Calculated properties

According to PET-OMat-S (machine-learned potential), SnGe3C4 (Cm, monoclinic) has an energy of mixing from GeC and SnC in the Cmmm structure of 30.16 meV/atom.